Task: estimate the DFT (r2SCAN) result for an Y/Si (110) Schottky contact.
Answer: interface energy -2.94 J/m^2

Q: What does DFT (r2SCAN) give for a Pb/InGaAs2 (110) Schottky contact?
A: The interface energy is 0.509 J/m^2.

Task: estimate the DFT (r2SCAN) result for NbSi2 on InGaAs2(110).
Answer: interface energy 1.50 J/m^2

Task: estimate the DFT (r2SCAN) result for an α-FeSi2/ZnS (110) Schottky contact.
Answer: interface energy 1.86 J/m^2

Q: What does DFT (r2SCAN) give for Rh2Si on GaP(110)?
A: The interface energy is 0.684 J/m^2.

Q: What does DFT (r2SCAN) give for a NbB2/InAlAs2 (110) Schottky contact?
A: The interface energy is 1.40 J/m^2.

Q: What does DFT (r2SCAN) give for a V/ZnTe (110) Schottky contact?
A: The interface energy is 0.966 J/m^2.

Task: estimate the DFT (r2SCAN) result for an IrGe/CdSe (10-10) Schottky contact.
Answer: interface energy 1.05 J/m^2

Q: What does DFT (r2SCAN) give for a Mo/CdSe (000-1) Schottky contact?
A: The interface energy is 1.16 J/m^2.

Task: estimate the DFT (r2SCAN) result for a TiAl/CdSe (10-10) Schottky contact.
Answer: interface energy 0.180 J/m^2

Task: estimate the DFT (r2SCAN) result for PtSi on CdSe(000-1).
Answer: interface energy 0.766 J/m^2

Q: What does DFT (r2SCAN) give for a Mo3Si/Si (111) Schottky contact?
A: The interface energy is 1.17 J/m^2.

Q: What does DFT (r2SCAN) give for a GdSi/GaP (001) Schottky contact?
A: The interface energy is -0.373 J/m^2.

Task: estimate the DFT (r2SCAN) result for a ScSi/CdSe (0001) Schottky contact.
Answer: interface energy -1.39 J/m^2

Q: What does DFT (r2SCAN) give for Ti on InP(110)?
A: The interface energy is -1.48 J/m^2.

Q: What does DFT (r2SCAN) give for an Y/AlSb (001) Schottky contact?
A: The interface energy is -2.09 J/m^2.

Task: estimate the DFT (r2SCAN) result for a Gd3Si5/Si (111) Schottky contact.
Answer: interface energy 0.281 J/m^2

Task: estimate the DFT (r2SCAN) result for a PdSi/Si (110) Schottky contact.
Answer: interface energy 0.988 J/m^2

Q: What does DFT (r2SCAN) give for a Hf/InAlP2 (001) Schottky contact?
A: The interface energy is -1.32 J/m^2.

Q: What does DFT (r2SCAN) give for Be on CdSe(000-1)?
A: The interface energy is 1.24 J/m^2.

Q: What does DFT (r2SCAN) give for a Hf/CdS (0001) Schottky contact?
A: The interface energy is -1.17 J/m^2.

Task: estimate the DFT (r2SCAN) result for an YAs/GaAs (110) Schottky contact.
Answer: interface energy 0.615 J/m^2

Task: estimate the DFT (r2SCAN) result for a Ti2AlN/InP (001) Schottky contact.
Answer: interface energy -0.842 J/m^2

Task: estimate the DFT (r2SCAN) result for Gd on InGaAs2(001).
Answer: interface energy -3.95 J/m^2

Q: What does DFT (r2SCAN) give for a Sb/GaAs (110) Schottky contact?
A: The interface energy is 0.599 J/m^2.

Task: estimate the DFT (r2SCAN) result for a CoSi2/Si (110) Schottky contact.
Answer: interface energy 1.08 J/m^2

Task: estimate the DFT (r2SCAN) result for Tl on Si(001).
Answer: interface energy 0.921 J/m^2

Task: estimate the DFT (r2SCAN) result for a CoSi/AlGaAs2 (001) Schottky contact.
Answer: interface energy 1.88 J/m^2

Task: estimate the DFT (r2SCAN) result for a Ti/InAs (110) Schottky contact.
Answer: interface energy -1.23 J/m^2

Q: What does DFT (r2SCAN) give for RhSi on ZnS(110)?
A: The interface energy is 1.61 J/m^2.

Q: What does DFT (r2SCAN) give for a Nb/BeTe (110) Schottky contact?
A: The interface energy is 0.349 J/m^2.

Q: What does DFT (r2SCAN) give for a Pt2Ge/Si (001) Schottky contact?
A: The interface energy is -0.794 J/m^2.